compound & symmetry & case & theory & calculated band gap [eV] & experiment \\
\hline
trigonal In₂AlAsSb₂ & P3m1 & +3% biaxial strain in the (0001) plane & r2SCAN+rVV10 & 0.16 & - \\
molybdenum telluride (MoTe₂) & - & isolated sheet & DFT (PBE) & 1.06 & - \\
orthorhombic AlBNSb & Pmm2 & - & LAK & 0.00 & - \\
α-Zn₃P₂ & - & -1.6% biaxial strain in the (001) plane & DFT (PBE) & 0.30 & unstrained Zn3P2 (tetragonal, P42/nmc): band gap = 1.5 eV (direct) \\
lithium bismuth chloride (LiBiCl₄) & - & isolated sheet & HSE06 hybrid DFT & 3.86 & - \\
orthorhombic osmium carbide (OsC₂) & Pmmn & on the lattice of OsB2 & WC & 0.00 & - \\
monoclinic ordered CsSn₂Cl₂.₅Br₂.₅ & Cm & -1.2% uniaxial strain along [100] & HSE06@PBE & 3.76 & - \\
monoclinic Ta₂Nb₃CN₄ & Cm & - & DFT (PBEsol) & 0.00 & - \\